Computed values

Li4Zn5Si3 (space group P-6m2); r²SCAN+rVV10; share of sunlight that a flat surface absorbs 34 %; plasmonic quality −ε1/ε2 at 633 nm 0.25; reflectance at 633 nm 53 %; transmittance of daylight through a film 10 nm thick 31 %; contrast of the reflectance between polarisations at 633 nm 51 points
PdTe (space group R3m, no. 160); r2SCAN meta-GGA; share of sunlight that a flat surface absorbs 39 %; plasmonic quality −ε1/ε2 at 633 nm 0.23; reflectance at 633 nm 60 %; transmittance of daylight through a film 10 nm thick 25 %
SrZn2Ge2 (space group I4/mmm, no. 139); r2SCAN meta-GGA; share of sunlight that a flat surface absorbs 48 %; plasmonic quality −ε1/ε2 at 532 nm 0.00; reflectance at 532 nm 50 %; transmittance of daylight through a film 10 nm thick 20 %; contrast of the reflectance between polarisations at 532 nm 13 points
MgAg8Sb (space group P4/m); r2SCAN meta-GGA; share of sunlight that a flat surface absorbs 24 %; plasmonic quality −ε1/ε2 at 633 nm 1.20; reflectance at 633 nm 76 %; transmittance of daylight through a film 10 nm thick 30 %; contrast of the reflectance between polarisations at 633 nm 6 points; ratio of the second-greatest to the greatest of the three principal plasma energies 1
Zn3Te (space group Pm-3m, no. 221); r²SCAN+rVV10; share of sunlight that a flat surface absorbs 19 %; plasmonic quality −ε1/ε2 at 633 nm 1.59; reflectance at 633 nm 81 %; transmittance of daylight through a film 10 nm thick 23 %; contrast of the reflectance between polarisations at 633 nm 0 points
SrCu2Al (space group R-3m); r2SCAN meta-GGA; share of sunlight that a flat surface absorbs 33 %; plasmonic quality −ε1/ε2 at 555 nm 1.05; reflectance at 555 nm 63 %; transmittance of daylight through a film 10 nm thick 49 %; contrast of the reflectance between polarisations at 555 nm 39 points; ratio of the second-greatest to the greatest of the three principal plasma energies 1
Ca2GaSiC6 (space group P-6m2); r2SCAN meta-GGA; share of sunlight that a flat surface absorbs 47 %; plasmonic quality −ε1/ε2 at 800 nm 0.84; reflectance at 800 nm 60 %; transmittance of daylight through a film 10 nm thick 53 %; contrast of the reflectance between polarisations at 800 nm 36 points
KBi2Te4 (space group P4/mmm, no. 123); r2SCAN meta-GGA; share of sunlight that a flat surface absorbs 29 %; plasmonic quality −ε1/ε2 at 633 nm 1.75; reflectance at 633 nm 70 %; contrast of the reflectance between polarisations at 633 nm 57 points
NiCu4Zn (space group Cmmm, no. 65); r2SCAN meta-GGA; share of sunlight that a flat surface absorbs 28 %; plasmonic quality −ε1/ε2 at 555 nm 0.76; reflectance at 555 nm 66 %; transmittance of daylight through a film 10 nm thick 28 %; contrast of the reflectance between polarisations at 555 nm 4 points; ratio of the second-greatest to the greatest of the three principal plasma energies 0.85
BaRhIn2 (space group Cmcm); r2SCAN meta-GGA; share of sunlight that a flat surface absorbs 43 %; plasmonic quality −ε1/ε2 at 633 nm 0.22; reflectance at 633 nm 53 %; transmittance of daylight through a film 10 nm thick 36 %; contrast of the reflectance between polarisations at 633 nm 13 points; mean ε2 of the transitions between bands from 800 to 2500 nm 30.8
PdTe2 (space group P-3m1); r2SCAN meta-GGA; share of sunlight that a flat surface absorbs 24 %; plasmonic quality −ε1/ε2 at 633 nm 1.12; reflectance at 633 nm 79 %; transmittance of daylight through a film 10 nm thick 22 %
BaRh2 (space group Fd-3m); r2SCAN meta-GGA; share of sunlight that a flat surface absorbs 40 %; plasmonic quality −ε1/ε2 at 633 nm 0.16; reflectance at 633 nm 59 %; transmittance of daylight through a film 10 nm thick 27 %; contrast of the reflectance between polarisations at 633 nm 0 points; mean ε2 of the transitions between bands from 800 to 2500 nm 41.6
ScNi2Al (space group Fm-3m, no. 225); r2SCAN meta-GGA; share of sunlight that a flat surface absorbs 41 %; plasmonic quality −ε1/ε2 at 800 nm 1.23; reflectance at 800 nm 72 %; transmittance of daylight through a film 10 nm thick 37 %
Li2RhSi (space group F-43m, no. 216); r2SCAN meta-GGA; share of sunlight that a flat surface absorbs 26 %; plasmonic quality −ε1/ε2 at 633 nm 1.27; reflectance at 633 nm 71 %; transmittance of daylight through a film 10 nm thick 42 %; contrast of the reflectance between polarisations at 633 nm 0 points; ratio of the second-greatest to the greatest of the three principal plasma energies 1
ThAsS (space group P4/nmm, no. 129); r²SCAN+rVV10; share of sunlight that a flat surface absorbs 49 %; plasmonic quality −ε1/ε2 at 633 nm 0.00; reflectance at 633 nm 32 %; transmittance of daylight through a film 200 nm thick 0.0 %; contrast of the reflectance between polarisations at 633 nm 2 points; ratio of the second-greatest to the greatest of the three principal plasma energies 1
Na2InSn (space group P-3m1, no. 164); r²SCAN+rVV10; share of sunlight that a flat surface absorbs 49 %; plasmonic quality −ε1/ε2 at 633 nm 0.00; reflectance at 633 nm 50 %; transmittance of daylight through a film 10 nm thick 18 %; contrast of the reflectance between polarisations at 633 nm 17 points
ordered AuGa0.5Al1.5 (space group P-4m2, no. 115); r2SCAN meta-GGA; share of sunlight that a flat surface absorbs 30 %; plasmonic quality −ε1/ε2 at 300 nm 0.61; reflectance at 300 nm 58 %; transmittance of daylight through a film 10 nm thick 56 %; contrast of the reflectance between polarisations at 300 nm 1 points; ratio of the second-greatest to the greatest of the three principal plasma energies 1
PtBeSi (space group F-43m); r2SCAN meta-GGA; share of sunlight that a flat surface absorbs 16 %; plasmonic quality −ε1/ε2 at 633 nm 3.73; reflectance at 633 nm 89 %; transmittance of daylight through a film 10 nm thick 50 %; contrast of the reflectance between polarisations at 633 nm 0 points; ratio of the second-greatest to the greatest of the three principal plasma energies 1
ThAu2Al2 (space group I4/mmm, no. 139); r2SCAN meta-GGA; share of sunlight that a flat surface absorbs 42 %; plasmonic quality −ε1/ε2 at 633 nm 0.16; reflectance at 633 nm 56 %; transmittance of daylight through a film 10 nm thick 26 %; contrast of the reflectance between polarisations at 633 nm 3 points; ratio of the second-greatest to the greatest of the three principal plasma energies 1
HfTiCF2 (space group P3m1, no. 156); r²SCAN+rVV10; share of sunlight that a flat surface absorbs 45 %; plasmonic quality −ε1/ε2 at 633 nm 0.00; reflectance at 633 nm 59 %; contrast of the reflectance between polarisations at 633 nm 40 points
Au4Cd (space group I4/m, no. 87); r2SCAN meta-GGA; share of sunlight that a flat surface absorbs 18 %; plasmonic quality −ε1/ε2 at 633 nm 5.46; reflectance at 633 nm 91 %; transmittance of daylight through a film 10 nm thick 57 %; contrast of the reflectance between polarisations at 633 nm 1 points; ratio of the second-greatest to the greatest of the three principal plasma energies 1
LiMg2Pt (space group Fm-3m, no. 225); r2SCAN meta-GGA; share of sunlight that a flat surface absorbs 24 %; plasmonic quality −ε1/ε2 at 633 nm 1.90; reflectance at 633 nm 79 %; transmittance of daylight through a film 10 nm thick 42 %; contrast of the reflectance between polarisations at 633 nm 0 points; mean ε2 of the transitions between bands from 800 to 2500 nm 27.8
HfZr2Sb3 (space group Cmcm, no. 63); r2SCAN meta-GGA; share of sunlight that a flat surface absorbs 50 %; plasmonic quality −ε1/ε2 at 800 nm 0.00; reflectance at 800 nm 50 %; transmittance of daylight through a film 10 nm thick 24 %
Sr2Au3Zn (space group Pmm2, no. 25); r²SCAN+rVV10; share of sunlight that a flat surface absorbs 38 %; plasmonic quality −ε1/ε2 at 633 nm 0.45; reflectance at 633 nm 48 %; transmittance of daylight through a film 10 nm thick 40 %; contrast of the reflectance between polarisations at 633 nm 45 points